Calculations on an O atom (bonded to 3 Ga; 3.38 Å from the defect) at interstitial H (charge -1; as a hydroxyl; nearest metals Ga at 2.4 Å, In at 2.7 Å, In at 2.8 Å, Ga at 2.8 Å and In at 3.0 Å) in amorphous In-Ga oxide (In:Ga = 2:1) with r²SCAN (remark: such values missed their lab check; a learned potential made the glass; it may ionize in a larger cell; metals trap two of the electrons, and in HSE06 such forms are almost never as stable as charge +1) yield a quadrupole coupling C_Q of ¹⁷O of 5.36 MHz and a field-gradient asymmetry η of 0.35.
Calculations on an O atom (bonded to 1 In and 2 Ga; 2.62 Å from the defect) at an O vacancy holding two H (charge 0; as two H on metals; the missing O was bonded to 1 In, 1 Ga and 1 Zn; nearest metals Ga at 1.8 Å, Zn at 1.9 Å, In at 2.2 Å, Ga at 3.2 Å and Ga at 3.5 Å) in amorphous mixed oxide of indium, gallium and zinc in the atomic proportions 3:2:1 with HSE06 on r²SCAN geometries (remark: such values missed their lab check; a learned potential made the glass) yield a quadrupole coupling C_Q of ¹⁷O of 6.15 MHz.
With LAK on r²SCAN geometries, we obtain for an O atom (bonded to 1 In, 1 Ga and 1 Zn; 2.86 Å from the defect) at an O vacancy holding one H (charge +1; as H on metal; the missing O was bonded to 1 In, 1 Ga and 2 Zn; nearest metals Zn at 1.9 Å, Zn at 2.0 Å, Ga at 2.1 Å, In at 2.4 Å and In at 3.3 Å) in amorphous mixed oxide of indium, gallium and zinc in the atomic proportions 2:3:1 (remark: such values missed their lab check; a learned potential made the glass) a quadrupole coupling C_Q of ¹⁷O of 4.16 MHz.
With LAK on r²SCAN geometries, we obtain for an O atom (bonded to 2 In and 1 Zn at 1.98 to 2.10 Å) in amorphous mixed oxide of indium, gallium and zinc in the atomic proportions 1:2:1 (defect-free, melt-quenched sample 5) (remark: such values missed their lab check; a learned potential made the glass) a quadrupole coupling C_Q of ¹⁷O of 5.18 MHz.
With LAK on r²SCAN geometries, we obtain for an O atom (bonded to 1 In and 3 Ga; 3.73 Å from the defect) at interstitial H (charge +1; as a hydroxyl; nearest metals Zn at 2.4 Å, Ga at 2.5 Å, Ga at 2.5 Å, In at 2.7 Å and In at 2.8 Å) in amorphous mixed oxide of indium, gallium and zinc in the atomic proportions 1:4:1 (remark: such values missed their lab check; a learned potential made the glass) a quadrupole coupling C_Q of ¹⁷O of 2.81 MHz.
With HSE06 on r²SCAN geometries, we obtain for an O atom (neighbours Ga at 1.84 Å (which has 4 O), Ga at 1.98 Å (4 O), Ga at 2.12 Å (5 O), Ga at 2.25 Å (5 O); 2.4 Å from the defect) at an O vacancy holding two H (charge 0; as two H on metals; the missing O was bonded to 3 Ga; nearest metals Ga at 1.7 Å, Ga at 1.9 Å, Ga at 2.1 Å, Zn at 2.9 Å and Ga at 3.0 Å) in amorphous gallium-zinc oxide (5:1 Ga:Zn) (remark: such values missed their lab check; a learned potential made the glass) a quadrupole coupling C_Q of ¹⁷O of -4.11 MHz and a field-gradient asymmetry η of 0.53.
Calculations on an O atom (bonded to 2 In and 1 Ga; 3.71 Å from the defect) at interstitial H (charge -1; as a hydroxyl; nearest metals Ga at 2.6 Å, In at 2.6 Å, In at 2.6 Å, Ga at 3.1 Å and In at 3.2 Å) in amorphous In-Ga oxide (In:Ga = 1:1) with HSE06 on r²SCAN geometries (remark: such values missed their lab check; a learned potential made the glass; it may ionize in a larger cell; metals trap two of the electrons, and in HSE06 such forms are almost never as stable as charge +1; includes a lasting rearrangement of the glass) yield a quadrupole coupling C_Q of ¹⁷O of 6.12 MHz.
With HSE06 on r²SCAN geometries, we obtain for an O atom (bonded to 2 Ga and 2 Zn; 3.73 Å from the defect) at interstitial H (charge -1; as H on metal; nearest metals Zn at 1.7 Å, Ga at 1.8 Å, Zn at 2.6 Å, Ga at 2.7 Å and Zn at 2.7 Å) in amorphous gallium-zinc oxide (1:1 Ga:Zn) (remark: such values missed their lab check; a learned potential made the glass; usually not the lowest form at this charge) a quadrupole coupling C_Q of ¹⁷O of 2.44 MHz.
Calculations on an O atom (bonded to 2 In and 1 Ga; 2.82 Å from the defect) at an O vacancy holding one H (charge +1; as H on metal; the missing O was bonded to 1 In and 2 Ga; nearest metals Ga at 1.7 Å, In at 2.0 Å, Ga at 2.6 Å, Ga at 3.3 Å and In at 3.4 Å) in amorphous indium-gallium oxide (1:2 In:Ga) with r²SCAN (remark: such values missed their lab check; a learned potential made the glass) yield a quadrupole coupling C_Q of ¹⁷O of 5.47 MHz and a field-gradient asymmetry η of 0.33.
Calculations on an O atom (bonded to 3 Ga; 2.49 Å from the defect) at interstitial H (charge -1; as a hydroxyl; nearest metals Ga at 2.5 Å, Ga at 2.5 Å, Ga at 2.7 Å, Ga at 2.9 Å and Ga at 3.1 Å) in non-crystalline Ga₂O₃ with LAK on r²SCAN geometries (remark: such values missed their lab check; a learned potential made the glass; metals trap two of the electrons) yield a quadrupole coupling C_Q of ¹⁷O of 5.40 MHz.
Calculations on an O atom (bonded to 4 Zn; 3.51 Å from the defect) at interstitial H (charge -1; as a hydroxyl; nearest metals Zn at 2.5 Å, Zn at 2.5 Å, Zn at 3.3 Å, Zn at 3.4 Å and Zn at 3.6 Å) in amorphous Ga-Zn oxide (Ga:Zn = 1:5) with LAK on r²SCAN geometries (remark: such values missed their lab check; a learned potential made the glass; it may ionize in a larger cell; metals trap two of the electrons, and in HSE06 such forms are almost never as stable as charge +1) yield a quadrupole coupling C_Q of ¹⁷O of 1.61 MHz.
With r²SCAN, we obtain for an O atom (bonded to 3 Ga; 3.70 Å from the defect) at interstitial H (charge -1; as H on metal; nearest metals Ga at 1.5 Å, In at 2.2 Å, Ga at 2.7 Å, Ga at 3.1 Å and Ga at 3.2 Å) in amorphous indium-gallium oxide (1:5 In:Ga) (remark: such values missed their lab check; a learned potential made the glass; usually not the lowest form at this charge) a quadrupole coupling C_Q of ¹⁷O of 5.49 MHz and a field-gradient asymmetry η of 0.80.
With HSE06 on r²SCAN geometries, we obtain for an O atom (bonded to 3 In; to 4 In without the defect; 2.79 Å from the defect) at an O vacancy holding one H (charge +1; as H on metal; the missing O was bonded to 4 In; nearest metals In at 2.0 Å, In at 2.3 Å, In at 2.5 Å, In at 2.9 Å and Zn at 3.4 Å) in amorphous indium-zinc oxide (5:1 In:Zn) (remark: such values missed their lab check; a learned potential made the glass; the sign means little, as η is near 1) a quadrupole coupling C_Q of ¹⁷O of 4.45 MHz.
Calculations on an O atom (bonded to 2 Ga and 2 Zn; to 2 Ga and 1 Zn without the defect; 2.92 Å from the defect) at interstitial H (charge +1; as a hydroxyl; nearest metals Ga at 2.3 Å, Zn at 2.6 Å, Zn at 2.6 Å, Ga at 3.0 Å and Zn at 3.3 Å) in amorphous gallium-zinc oxide (2:1 Ga:Zn) with r²SCAN (remark: such values missed their lab check; a learned potential made the glass; the sign means little, as η is near 1) yield a quadrupole coupling C_Q of ¹⁷O of -2.88 MHz and a field-gradient asymmetry η of 0.90.